1. Ca3O7Ru2 [I4/mmm]: r2SCAN E_f -2.17 eV/atom
2. Fe7Ge3 [C2/m]: r2SCAN shear modulus 53 GPa, modulus of elasticity in tension 142 GPa
3. Ag4Cu3 (110) [I4/mmm]: RPBE E_surf 0.77 J m⁻²
4. Bi2GaO5 (111) [C2/c]: r2SCAN (remark: perhaps lowered by a distortion) E_surf 0.54 J m⁻²
5. LiO8Ti4 (001) [Cm]: r2SCAN E_surf 0.72 J m⁻²
6. orthorhombic P2Si [Pbam]: r²SCAN+rVV10 B_0 26 GPa; vs experiment: P2Si (phase not stated): bulk modulus 128.4 GPa (298 K)
7. chalcopyrite GeSb2Zn (101): HSE06, as a correction to r²SCAN (remark: about 0.4 eV more on a face of like energy) ionization energy (HSE06) 4.37 eV, depth of the HSE06 conduction band minimum below the vacuum level 3.68 eV
8. InScY2 [P2_1/m]: r2SCAN volume 28.0 Å3/atom
9. α-O8P2Sr3 [R-3m]: r²SCAN+rVV10 crystal density 4.59 g cm⁻³, energy relative to competing phases -63 meV/atom, E_coh per atom 5.97 eV/atom; vs experiment: density 4.53 g/cm³ (trigonal)
10. AlGa2N3 [Imm2]: G0W0@r²SCAN (with r²SCAN's spin-orbit coupling added) theoretical spin-orbit-corrected G0W0 minimum direct gap 4.19 eV, theoretical E_g,dir − E_g (G0W0+SOC) 0.00 eV
11. Li7NbP4 [P-43m]: HSE06 total magnetic moment per atom 0.00 μB/atom
12. MgS [F-43m], (110) surface, atoms: as cut, against: water: HSE06, as a correction to r²SCAN+rVV10 ionization energy (HSE06) 6.09 eV, depth of the HSE06 conduction band minimum below the vacuum level 1.37 eV